At the r²SCAN ΔSCF on r²SCAN+rVV10 geometries level, a Cl atom (in Cl2P; bonded to P, and to Hf of the surface) of reacted PCl3 (split into Cl2P (on Hf and O) and Cl (on Hf)) on hydroxylated monoclinic HfO2(-111), with 2.3 terminal OH and 2.3 bridging OH per nm² (coverage 0.76 per nm²) (remark: its lab check passed, but had no case like this; other products may be lower) shows a Cl 2p3/2 core ionization energy (relative to the vacuum level of the surface with no adsorbate, calibrated using one experimental peak) of 204.27 eV.
At the r²SCAN ΔSCF on r²SCAN+rVV10 geometries level, a surface Cl atom (bonded to Cl and Ti; 0.2 Å above the adsorbate-free surface's top heavy atom) beside reacted F2 (split into 2 × F (on Ti)) on chlorinated rutile TiO2(110), with 2.6 terminal Cl and 2.6 bridging Cl per nm² (coverage 0.87 per nm²) (remark: its lab check passed, but had no case like this; other products may be lower; less sure, as electrons probably drifted into a level that the hole pulls down) shows a Cl 2p3/2 core ionization energy (relative to the vacuum level of the surface with no adsorbate, calibrated using one experimental peak) of 205.61 eV.
According to r²SCAN ΔSCF on r²SCAN+rVV10 geometries, a Cl atom (bonded to Mo; accepting an H bond from O; one of 4 alike) of intact adsorbed MoCl5 on SiO2(101) (α-cristobalite, single SiOH: 4.9 nm⁻²) (coverage 0.61 per nm²) (remark: its lab check passed, but had no case like this) has a Cl 2p3/2 core ionization energy (relative to the vacuum level of the surface with no adsorbate, calibrated using one experimental peak) of 204.51 eV.
According to r²SCAN ΔSCF on r²SCAN+rVV10 geometries, a Cl atom (bonded to Sn; Cl-Sn 2.33 Å; one of 3 alike) of intact adsorbed SnCl4 on Si(100)-(2×1), with one OH and one H on each dimer, and every OH on the same side of the row (coverage 0.85 per nm²) (remark: its lab check passed, but had no case like this; the surface is metastable, as it has a lower form; at best metastable, as a reacted form is lower; less sure, as electrons probably drifted into a level that the hole pulls down) has a Cl 2p3/2 core ionization energy (relative to the vacuum level of the surface with no adsorbate, calibrated using one experimental peak) of 203.85 eV.
At the PBEsol ΔSCF on r²SCAN+rVV10 geometries level, a Cl atom (bonded to Ta, and to Si of the surface) of intact adsorbed TaCl5 on clean p(2×2)-reconstructed Si0.5Ge0.5(100) surface with asymmetric dimers (coverage 0.82 per nm²) (remark: its lab check passed, but had no case like this; one random arrangement of the alloy; partly dissociated, with a bond stretched by over 18%) shows a Cl 2p3/2 core ionization energy (relative to the vacuum level of the surface with no adsorbate, calibrated using one experimental peak) of 204.18 eV.
At the r²SCAN ΔSCF on r²SCAN+rVV10 geometries level, a Cl atom (bonded to Hf, and to Pd of the surface; one of 3 alike) of intact adsorbed HfCl4 on uncovered (111) face of palladium (coverage 0.95 per nm²) (remark: its lab check passed, but had no case like this) shows an EB(Cl 2p3/2) (EF = 0, calibrated to one experimental line) of 198.25 eV.
According to r²SCAN ΔSCF on r²SCAN+rVV10 geometries, a Cl atom (in ClSi; bonded to Si) of reacted SiHCl3 (split into ClSi (on Ta), H (on Ta) and 2 × Cl (on Ta)) on bare Ta(110) (coverage 0.81 per nm²) (remark: its lab check passed, but had no case like this; other products may be lower) has an EB(Cl 2p3/2) (EF = 0, calibrated to one experimental line) of 198.77 eV.
According to r²SCAN ΔSCF on r²SCAN+rVV10 geometries, a Cl atom (in Cl3Mo; bonded to Mo, and to Cu of the surface; one of 2 alike) of the adsorbed product of the step MoCl4* → MoCl3* + Cl* (earlier: MoCl5 dissociates at its bond to Cl) on uncovered (111) face of copper (coverage 1.14 per nm²) (remark: its lab check passed, but had no case like this; the product may have lower forms) has an EB(Cl 2p3/2) (EF = 0, calibrated to one experimental line) of 198.44 eV.
According to PBEsol ΔSCF on r²SCAN+rVV10 geometries, a Cl atom (in Cl2Mo; bonded to Mo, and to Co of the surface; one of 2 alike) of the adsorbed product of the step MoCl3* → MoCl2* + Cl* (earlier: MoCl5 dissociates at its bond to Cl, then the fragment gives Cl to the face) on uncovered (0001) face of cobalt (coverage 1.19 per nm²) (remark: its lab check passed, but had no case like this; the product may have lower forms) has an EB(Cl 2p3/2) (EF = 0, calibrated to one experimental line) of 198.68 eV.
According to PBEsol ΔSCF on r²SCAN+rVV10 geometries, a Cl atom (in Cl3Ti; bonded to Ti) of the adsorbed product of the step TiCl4 → TiCl3* + Cl* on pristine β-Ga2O3(010) (coverage 0.73 per nm²) (remark: its lab check passed, but had no case like this; the surface is metastable, as it has a lower form; the product may have lower forms) has a Cl 2p3/2 core ionization energy (relative to the vacuum level of the surface with no adsorbate, calibrated using one experimental peak) of 204.99 eV.
According to r²SCAN ΔSCF on r²SCAN+rVV10 geometries, a Cl atom (bonded to Zr of the surface) of reacted MoO2Cl2 (split into ClMoO2 (on O and Zr) and Cl (on Zr)) on bare m-ZrO2(001) surface (coverage 0.93 per nm²) (remark: its lab check passed, but had no case like this; the surface is metastable, as it has a lower form; other products may be lower) has a Cl 2p3/2 core ionization energy (relative to the vacuum level of the surface with no adsorbate, calibrated using one experimental peak) of 203.22 eV.
According to r²SCAN ΔSCF on r²SCAN+rVV10 geometries, a Cl atom (bonded to Ge of the surface; accepting an H bond from O) of reacted HCl (split into Cl (on Ge) and H2O (with OH from the slab, with no bond to the surface)) on Ge(100)-(2×1), with one OH and one H on each dimer, and every OH on the same side of the row (coverage 0.78 per nm²) (remark: other products may be lower) has a Cl 2p3/2 core ionization energy (relative to the vacuum level of the surface with no adsorbate, calibrated using one experimental peak) of 203.55 eV.
At the r²SCAN ΔSCF on r²SCAN+rVV10 geometries level, a Cl atom (in Cl3Hf; bonded to Hf) of the adsorbed product of the step HfCl4 → HfCl3* + Cl* on O(2×1)/W(110) with threefold-hollow adsorption at θ_O = 0.5 (coverage 0.88 per nm²) (remark: its lab check passed, but had no case like this; the product may have lower forms) shows an EB(Cl 2p3/2) (EF = 0, calibrated to one experimental line) of 199.07 eV.